DFT results

Q: What does scalar-relativistic CCSD(T) give for the isolated neutral I–Ir diatomic system (lowest-lying state found, measured from the free-atom dissociation limit) (remark: not checked against measurements; lacks spin-orbit coupling, which matters here)?
A: The V(r = 1.2 Å) is 137.7 eV, the V(r = 1.3 Å) is 88.62 eV, the V(r = 1.4 Å) is 56.03 eV, the V(r = 1.5 Å) is 34.91 eV, the V(r = 1.6 Å) is 21.16 eV and the V(r = 1.8 Å) is 6.399 eV.

Q: What does scalar-relativistic Hartree-Fock give for the isolated neutral Cd–In diatomic system (lowest-lying state found, measured from the free-atom dissociation limit) (remark: not checked against measurements)?
A: The V(r = 2.4 Å) is 1.252 eV, the V(r = 2.6 Å) is 0.606 eV and the V(r = 2.8 Å) is 0.294 eV.

Q: What does scalar-relativistic PBE0 give for an isolated pair of neutral Se and Cs atoms (lowest electronic state found, relative to the separate atoms) (remark: not checked against measurements)?
A: The V(r = 0.3 Å) is 10858.4 eV, the V(r = 0.35 Å) is 7396.2 eV, the V(r = 0.4 Å) is 5119.3 eV, the V(r = 0.45 Å) is 3614.3 eV, the V(r = 0.5 Å) is 2644.7 eV and the V(r = 0.6 Å) is 1520.8 eV.

Task: estimate the scalar-relativistic MP2 result for the isolated neutral Ne–W diatomic system (lowest-lying state found, measured from the free-atom dissociation limit) (remark: not checked against measurements; lacks spin-orbit coupling, which matters here).
Answer: V(r = 0.8 Å) 193.5 eV, V(r = 0.9 Å) 119.7 eV, V(r = 1 Å) 76.48 eV, V(r = 1.1 Å) 49.69 eV, V(r = 1.2 Å) 32.76 eV and V(r = 1.3 Å) 21.66 eV

Task: estimate the scalar-relativistic Hartree-Fock result for the isolated neutral H–Bi diatomic system (lowest-lying state found, measured from the free-atom dissociation limit) (remark: not checked against measurements).
Answer: V(r = 0.3 Å) 569.6 eV, V(r = 0.35 Å) 396.5 eV, V(r = 0.4 Å) 282.9 eV and V(r = 0.45 Å) 205.9 eV

Task: estimate the scalar-relativistic MP2 result for an isolated pair of neutral V and Ba atoms (lowest electronic state found, relative to the separate atoms) (remark: not checked against measurements; less sure, as one determinant describes the pair poorly).
Answer: V(r = 0.9 Å) 261.0 eV, V(r = 1.4 Å) 31.21 eV, V(r = 1.5 Å) 20.43 eV, V(r = 1.6 Å) 13.16 eV, V(r = 2 Å) 1.610 eV and V(r = 2.2 Å) 0.773 eV

Q: What does scalar-relativistic CCSD(T) give for an isolated pair of neutral Ne and Te atoms (lowest electronic state found, relative to the separate atoms) (remark: not checked against measurements)?
A: The V(r = 3 Å) is 0.080 eV and the V(r = 3.25 Å) is 0.028 eV.

Task: estimate the scalar-relativistic CCSD(T) result for a neutral Ne atom interacting with a second neutral Ne atom in vacuum (lowest-lying state found, measured from the free-atom dissociation limit) (remark: the same calculation in r2SCAN missed its lab check on noble gases' repulsion below 80 eV).
Answer: V(r = 2.4 Å) 0.044 eV and V(r = 2.6 Å) 0.012 eV

Task: estimate the scalar-relativistic CCSD(T) result for an isolated pair of neutral P and Br atoms (lowest electronic state found, relative to the separate atoms) (remark: not checked against measurements).
Answer: V(r = 1.6 Å) 4.308 eV, V(r = 1.8 Å) -0.575 eV and V(r = 2 Å) -2.297 eV

Q: What does scalar-relativistic Hartree-Fock give for the isolated neutral Be–Al diatomic system (lowest-lying state found, measured from the free-atom dissociation limit) (remark: not checked against measurements)?
A: The V(r = 1.2 Å) is 12.55 eV, the V(r = 1.3 Å) is 9.113 eV, the V(r = 1.4 Å) is 6.444 eV, the V(r = 1.5 Å) is 4.420 eV, the V(r = 1.6 Å) is 2.942 eV and the V(r = 1.8 Å) is 1.230 eV.

Task: estimate the scalar-relativistic Hartree-Fock result for the isolated neutral V–Hf diatomic system (lowest-lying state found, measured from the free-atom dissociation limit) (remark: not checked against measurements; lacks spin-orbit coupling, which matters here).
Answer: V(r = 1.6 Å) 10.47 eV, V(r = 1.8 Å) 5.300 eV and V(r = 2 Å) 3.062 eV

Q: What does scalar-relativistic PBE0 give for an isolated pair of neutral As and Pt atoms (lowest electronic state found, relative to the separate atoms) (remark: not checked against measurements; lacks spin-orbit coupling, which matters here)?
A: The V(r = 1.1 Å) is 126.3 eV, the V(r = 1.2 Å) is 77.48 eV, the V(r = 1.3 Å) is 46.72 eV, the V(r = 1.4 Å) is 27.35 eV, the V(r = 1.5 Å) is 15.08 eV and the V(r = 1.6 Å) is 7.331 eV.

Q: What does scalar-relativistic PBE0 give for the isolated neutral F–Pt diatomic system (lowest-lying state found, measured from the free-atom dissociation limit) (remark: not checked against measurements; lacks spin-orbit coupling, which matters here)?
A: The V(r = 0.8 Å) is 185.6 eV, the V(r = 0.9 Å) is 110.8 eV, the V(r = 1 Å) is 65.81 eV, the V(r = 1.1 Å) is 37.84 eV, the V(r = 1.2 Å) is 20.44 eV and the V(r = 1.3 Å) is 9.825 eV.

Q: What does scalar-relativistic PBE0 give for the isolated neutral Cr–Sb diatomic system (lowest-lying state found, measured from the free-atom dissociation limit) (remark: not checked against measurements)?
A: The V(r = 1.3 Å) is 47.86 eV, the V(r = 1.4 Å) is 31.55 eV, the V(r = 1.5 Å) is 20.71 eV, the V(r = 1.6 Å) is 13.40 eV, the V(r = 1.8 Å) is 4.828 eV and the V(r = 2 Å) is 0.885 eV.

Q: What does scalar-relativistic LDA give for the isolated neutral Cr–Tc diatomic system (lowest-lying state found, measured from the free-atom dissociation limit) (remark: not checked against measurements)?
A: The V(r = 0.25 Å) is 10513.9 eV, the V(r = 0.3 Å) is 6906.6 eV, the V(r = 0.35 Å) is 4606.0 eV, the V(r = 0.4 Å) is 3207.2 eV, the V(r = 0.45 Å) is 2299.4 eV and the V(r = 0.5 Å) is 1682.8 eV.

Q: What does scalar-relativistic ωB97M-V give for an isolated pair of neutral Be and C atoms (lowest electronic state found, relative to the separate atoms) (remark: not checked against measurements)?
A: The V(r = 0.05 Å) is 5144.3 eV, the V(r = 0.07 Å) is 3318.3 eV, the V(r = 0.1 Å) is 2024.7 eV, the V(r = 0.125 Å) is 1456.6 eV, the V(r = 0.15 Å) is 1093.8 eV and the V(r = 0.2 Å) is 663.2 eV.

Q: What does scalar-relativistic PBE0 give for the isolated neutral Cr–Te diatomic system (lowest-lying state found, measured from the free-atom dissociation limit) (remark: not checked against measurements)?
A: The V(r = 2.2 Å) is -1.668 eV.

Task: estimate the scalar-relativistic CCSD(T) result for the isolated neutral Mo–Xe diatomic system (lowest-lying state found, measured from the free-atom dissociation limit) (remark: not checked against measurements).
Answer: V(r = 2.6 Å) 0.769 eV, V(r = 2.8 Å) 0.362 eV, V(r = 3 Å) 0.164 eV, V(r = 3.25 Å) 0.048 eV and V(r = 3.5 Å) -0.002 eV

Q: What does scalar-relativistic ωB97M-V give for the isolated neutral Ge–Ir diatomic system (lowest-lying state found, measured from the free-atom dissociation limit) (remark: not checked against measurements; lacks spin-orbit coupling, which matters here)?
A: The V(r = 1 Å) is 187.3 eV, the V(r = 1.1 Å) is 117.1 eV, the V(r = 1.2 Å) is 72.24 eV, the V(r = 1.3 Å) is 43.86 eV, the V(r = 1.4 Å) is 25.74 eV and the V(r = 1.5 Å) is 14.16 eV.

Task: estimate the scalar-relativistic ωB97M-V result for an isolated pair of neutral Li and W atoms (lowest electronic state found, relative to the separate atoms) (remark: not checked against measurements).
Answer: V(r = 0.125 Å) 9299.3 eV, V(r = 0.15 Å) 6631.6 eV, V(r = 0.2 Å) 3663.6 eV, V(r = 0.25 Å) 2219.9 eV, V(r = 0.3 Å) 1447.5 eV and V(r = 0.35 Å) 990.2 eV

Task: estimate the scalar-relativistic CCSD(T) result for the isolated neutral Ne–Ti diatomic system (lowest-lying state found, measured from the free-atom dissociation limit) (remark: not checked against measurements).
Answer: V(r = 0.125 Å) 10905.2 eV, V(r = 0.15 Å) 7949.8 eV, V(r = 0.2 Å) 4573.1 eV, V(r = 0.25 Å) 2850.5 eV, V(r = 0.3 Å) 1906.2 eV and V(r = 0.35 Å) 1350.4 eV

Q: What does scalar-relativistic r2SCAN give for the isolated neutral Ti–Sn diatomic system (lowest-lying state found, measured from the free-atom dissociation limit) (remark: not checked against measurements)?
A: The V(r = 0.6 Å) is 1037.7 eV, the V(r = 0.7 Å) is 597.9 eV, the V(r = 0.8 Å) is 367.3 eV and the V(r = 0.9 Å) is 237.4 eV.

Q: What does scalar-relativistic Hartree-Fock give for the isolated neutral Te–Ir diatomic system (lowest-lying state found, measured from the free-atom dissociation limit) (remark: not checked against measurements)?
A: The V(r = 0.4 Å) is 8615.4 eV, the V(r = 0.45 Å) is 5993.2 eV, the V(r = 0.5 Å) is 4315.9 eV, the V(r = 0.6 Å) is 2404.5 eV, the V(r = 0.7 Å) is 1390.4 eV and the V(r = 0.8 Å) is 827.0 eV.

Q: What does scalar-relativistic LDA give for the isolated neutral S–Ca diatomic system (lowest-lying state found, measured from the free-atom dissociation limit) (remark: not checked against measurements)?
A: The V(r = 0.15 Å) is 11128.1 eV, the V(r = 0.2 Å) is 6379.6 eV, the V(r = 0.25 Å) is 4058.1 eV, the V(r = 0.3 Å) is 2790.4 eV, the V(r = 0.35 Å) is 1919.5 eV and the V(r = 0.4 Å) is 1355.6 eV.